Computed values

At the HSE level, the Se$_{\mathrm{Te}}$ defect in USbTe (space group P4/nmm, No. 129) (1/8 substitution) shows a net spin moment of the cell of 21.82 μB and a largest spin moment on one atom of 2.659 μB. At the r²SCAN level, a neutral W-on-V antisite in V6WO12 (space group R-3) (38-atom cell) shows a net spin moment of the cell of 23 μB and a largest spin moment on one atom of 1.665 μB. At the rMS-RPBEl level, Se substituting for Cl in K4HClBr2 (space group P2/m) (1 in 4) shows a net spin moment of the cell of 0.999 μB. At the GGA-PBEsol level, the As$_{\mathrm{Si}}$ defect in thortveitite (scandium pyrosilicate) (space group C2/m, No. 12) (1/8 substitution) shows a net spin moment of the cell of 1 μB and a largest spin moment on one atom of 0.165 μB. According to GGA-PBEsol, the Va$_{\mathrm{Ba}}^{×}$ defect (12-fold site) in Ta$_2$Ba$_2$O$_7$ (space group Cmcm, No. 63) (44-atom simulation cell) (remark: doubtful) has a net spin moment of the cell of 0.225 μB and a largest spin moment on one atom of 0.021 μB. According to r²SCAN+rVV10, the Te$_{\mathrm{Br}}$ defect (next to 2 Na and 4 Tl) in Tl$_3$NaBr$_4$ (space group Cmmm, No. 65) (25% Te doping) (remark: doubtful) has a net spin moment of the cell of 0.334 μB and a largest spin moment on one atom of 0.127 μB. At the DFT-LDA level, N substituting for O (site 1 of 3) in PbSnO3 (space group C2/c) (1 in 24) shows a net spin moment of the cell of 1 μB and a largest spin moment on one atom of 0.669 μB. According to r²SCAN, the Va$_{\mathrm{Mg}}^{×}$ defect in MgRb$_2$Cl$_2$Br$_2$ (space group I4/mmm, No. 139) (35-atom simulation cell) has a net spin moment of the cell of 2 μB and a largest spin moment on one atom of 0.296 μB.